Compound	Symmetry	Theory	Remark	Result
Cs2RbKH4	Cmmm	r²SCAN	doubtful	harmonic mean of the directional hole effective masses 0.785 m0
hexagonal SrCaNCl	P-6m2	PBEsol	doubtful	harmonic mean of the directional hole effective masses 2.676 m0
rhombohedral Sc$_{2}$InAl$_{2}$N$_{5}$	R3m	PBEsol	-	harmonic mean of the directional hole effective masses 0.623 m0; G$_{Hill}$ 141.9 GPa; VRH Young's modulus 350.3 GPa; elastic stiffness c11 425.7 GPa; elastic stiffness c12 134.4 GPa
rhombohedral Li$_{4}$AgCl$_{5}$	R3m	r2SCAN+D3(BJ)	-	harmonic mean of the directional hole effective masses 2.627 m0
monoclinic TiPt$_{2}$S$_{2}$Se$_{4}$	Cm	r2SCAN+D3(BJ)	-	harmonic mean of the directional hole effective masses 0.614 m0
monoclinic GaAl$_{3}$PSb$_{3}$	Cm	r²SCAN	-	harmonic mean of the directional hole effective masses 0.197 m0
monoclinic Sn$_{2}$PtS$_{3}$Se$_{3}$	Cm	rVV10	-	harmonic mean of the directional hole effective masses 0.379 m0; G$_{Hill}$ 22.08 GPa; VRH Young's modulus 55.90 GPa; ν$_{VRH}$ 0.266
triclinic Li$_{2}$CdSiSeS$_{2}$Te	P1	r²SCAN	-	harmonic mean of the directional hole effective masses 1.071 m0; maximum zone-centre phonon frequency ω$_{max}$ of the modelled cell 509.2 cm⁻¹; E$_{mix}$ (ref. Li$_{2}$CdSiSe$_{3}$Te and Li$_{2}$CdSiS$_{3}$Te, both Cm) -2.312 meV/atom
tetragonal NaHgSbSe$_{4}$	I-4	r²SCAN	-	harmonic mean of the directional hole effective masses 1.320 m0
Ga2SiO5	Pnnm	PBEsol	-	harmonic mean of the directional hole effective masses 4.061 m0; G$_{Hill}$ 66.96 GPa; VRH Young's modulus 172.6 GPa; maximum zone-centre phonon frequency ω$_{max}$ of the modelled cell 1037 cm⁻¹; ν$_{VRH}$ 0.289; polycrystalline longitudinal sound velocity 7.173 km/s
trigonal SrMgAsH	P3m1	MGGAC	-	harmonic mean of the directional hole effective masses 0.531 m0
tetragonal Sr$_{2}$F$_{2}$ClBr	P4mm	AM05	doubtful	harmonic mean of the directional hole effective masses 1.564 m0